{"compound": "monoclinic HgBiOS", "space_group": "#5", "method": "HSE06 hybrid DFT", "calculated smallest direct gap [eV]": 2.527}
{"compound": "tetragonal MoRuSi", "space_group": "#107", "method": "DFT (PBEsol)", "density of states within about 0.2 eV of the Fermi level [states/eV per atom]": 0.588, "mean Fermi velocity [10⁵ m/s]": 3.835, "shear modulus (Hill average) [GPa]": 127.0, "Young's modulus (Hill average) [GPa]": 330.4, "elastic constant C11 [GPa]": 442.4, "elastic constant C12 [GPa]": 193.1}
{"compound": "triclinic SnHfSiGeO7", "space_group": "#1", "system": "under uniaxial strain of -3.6% in the [001] direction, other dimensions fixed", "method": "LAK", "calculated band gap [eV]": 3.46}
{"compound": "tetragonal Fe4Ag5", "space_group": "#139", "method": "r2SCAN+rVV10", "net moment [μB per atom]": 1.27}
{"compound": "rhombohedral CdMg2S2Se", "space_group": "#160", "system": "2 GPa", "method": "HSE06 hybrid DFT", "remark": "without LO-TO splitting", "top optical phonon [cm⁻¹]": 357}
{"compound": "monoclinic Sn3Si5GeC3", "space_group": "#8", "system": "under biaxial strain of -3% in the (001) plane", "method": "r2SCAN+D3(BJ)-ATM", "volume [Å³ per atom]": 17.2}
{"compound": "Cu3Ti-type Cu3Sn", "system": "[010]–[100] shear strain: +4.5%", "method": "HSE06 hybrid DFT", "density of states within about 0.2 eV of the Fermi level [states/eV per atom]": 0.211, "energy relative to the unstrained cell [meV/atom]": 4.617, "shear stress [GPa]": 2.260}
{"compound": "rhombohedral ordered Ga0.5Al0.5N", "space_group": "#160", "system": "6 GPa", "method": "r2SCAN meta-GGA", "lattice constant a [Å]": 3.108, "lattice constant c [Å]": 15.23, "density [g/cm³]": 4.876, "mean distance to the nearest neighbour [Å]": 1.885, "shortest distance from Al to its first shell of neighbours [Å]": 1.865, "longest distance from Al to its first shell of neighbours [Å]": 1.888}
{"compound": "rhombohedral Al2B4N5As", "space_group": "#146", "method": "B3PW91", "calculated band gap [eV]": 4.76}
{"compound": "rhombohedral BaNi3", "space_group": "#166", "method": "DFT-LDA", "density of states within about 0.2 eV of the Fermi level [states/eV per atom]": 0.857, "mean Fermi velocity [10⁵ m/s]": 2.885}
{"compound": "orthorhombic SrCa2Zn2", "space_group": "#65", "method": "r2SCAN meta-GGA", "volume [Å³ per atom]": 31.8}
{"compound": "orthorhombic BaRhGe3", "space_group": "#42", "method": "LAK", "density of states within about 0.4 eV of the Fermi level [states/eV per atom]": 0.414}
{"compound": "hexagonal LaCd5", "space_group": "#191", "system": "keeping the LaAg5 lattice", "method": "r2SCAN+D3(BJ)", "density of states within about 0.2 eV of the Fermi level [states/eV per atom]": 0.371}
{"compound": "hexagonal NiSn", "space_group": "#194", "method": "HSE06 hybrid DFT", "remark": "without LO-TO splitting", "top optical phonon [cm⁻¹]": 267}
{"compound": "PdSbAs", "space_group": "Pmn21", "system": "-0.8% biaxial strain in the (001) plane", "method": "r2SCAN+SOC", "volume [Å³ per atom]": 21.1}
{"compound": "Y2ScAlO6", "space_group": "C2/m", "method": "OFR2", "energy of formation [eV per atom]": -3.51}
{"compound": "orthorhombic FeIr3", "space_group": "#69", "method": "DFT-LDA", "density of states within about 0.4 eV of the Fermi level [states/eV per atom]": 1.202, "spin polarisation near the Fermi level [%]": 1.00, "largest spin moment on one atom [μB]": 1.560}
{"compound": "orthorhombic NbNi2", "space_group": "#69", "method": "PET-OMat-S (machine-learned potential)", "volume [Å³ per atom]": 13.3}
{"compound": "rhombohedral Na3TeO3F3", "space_group": "#146", "method": "HSE06 hybrid DFT", "lowest optical phonon at the zone centre (negative if imaginary) [cm⁻¹]": 125.0}
{"compound": "orthorhombic ordered Mg0.2Hg0.8Se0.2Te0.8", "space_group": "#44", "method": "GAM", "shear modulus (Hill average) [GPa]": 12.05, "Young's modulus (Hill average) [GPa]": 31.68, "Poisson's ratio (Hill average)": 0.314, "longitudinal speed of sound in a polycrystal [km/s]": 2.648, "transverse speed of sound in a polycrystal [km/s]": 1.379, "elastic Debye temperature [K]": 137.7}
{"compound": "ReB2-type ruthenium diboride", "system": "under uniaxial strain of +1% in the [0001] direction", "method": "r2SCAN meta-GGA", "remark": "without LO-TO splitting", "top optical phonon [cm⁻¹]": 680}
{"compound": "tetragonal LaNiGa", "space_group": "#129", "method": "DFT (PBEsol)", "remark": "without LO-TO splitting", "top optical phonon [cm⁻¹]": 227}
{"compound": "trigonal BaHfSb2O8", "space_group": "#164", "method": "PBEsol+D3(BJ)", "calculated smallest direct gap [eV]": 2.607}
{"compound": "monoclinic ordered Hf0.5Zr0.5O2", "space_group": "#13", "method": "r2SCAN meta-GGA", "volume [Å³ per atom]": 14.1}
{"compound": "rhombohedral NaGdSe2", "space_group": "#166", "method": "WC", "largest spin moment on one atom [μB]": 6.924}
{"compound": "tetragonal Co3Cu", "space_group": "#123", "method": "SevenNet-l3i5 (machine-learned potential)", "remark": "without LO-TO splitting", "top optical phonon [cm⁻¹]": 290}
{"compound": "BaLuIn2", "space_group": "P4/mmm", "method": "OFR2", "density of states within about 0.2 eV of the Fermi level [states/eV per atom]": 0.700, "mean Fermi velocity [10⁵ m/s]": 4.713}
{"compound": "tetragonal MgAg2Se4", "space_group": "#88", "method": "r2SCAN meta-GGA", "density [g/cm³]": 5.869, "mean distance to the nearest neighbour [Å]": 2.541, "lattice constant a [Å]": 7.083, "mean distance from Mg to its 8 nearest neighbours [Å]": 2.912}
{"compound": "trigonal ordered MnSe0.125Te0.875", "space_group": "#156", "system": "keeping the Zn8SeTe7 lattice", "method": "TASK", "net moment [μB per atom]": 2.50}
{"compound": "cubic ordered NaCd0.5Zn0.5F3", "space_group": "#225", "method": "DFT (PBEsol)", "remark": "without LO-TO splitting", "top optical phonon [cm⁻¹]": 545}
{"compound": "orthorhombic Cu2ZnSiSe2Te2", "space_group": "#42", "system": "under uniaxial strain of +1% in the [001] direction", "method": "HISS", "calculated band gap [eV]": 1.37}
{"compound": "tetragonal MoZn8", "space_group": "#139", "method": "r2SCAN meta-GGA", "density of states within about 0.2 eV of the Fermi level [states/eV per atom]": 0.347}